First-principles data

* hexagonal CdSe: bond-order (force field) lowest optical phonon at the zone centre (negative if imaginary) 53.74 cm⁻¹
* Sn5Si3 (space group P3m1): RPBE density of states within about 0.2 eV of the Fermi level 0.144 states/eV per atom